DFT results

Q: What does optB88-vdW//r²SCAN+rVV10 give for the reaction O-H* + Ru(tmm)(CO)3 → O-Ru(CO)3(tmm·H)* (Ru(tmm)(CO)3 = tricarbonyl(trimethylenemethane)ruthenium) at a full inhibitor layer of (3-aminopropyl)triethoxysilane (bound by APTES + H* → SiC7H18NO2* + C2H6O; 1.4 per nm²) on non-crystalline SiO2 with 4.1 surface OH groups per square nanometer (1.45 nm² cell) (remark: not checked against measurements; an unconfirmed saddle; one patch of a glass that a learned potential made; the slab has a lower form)?
A: The transition-state energy relative to the separated reactants is 1.16 eV, the reaction barrier from the adsorbed state is 1.98 eV and the ΔE‡ shift of the TS level by the inhibitor (inhibited − uninhibited, best site on each) is 1.26 eV.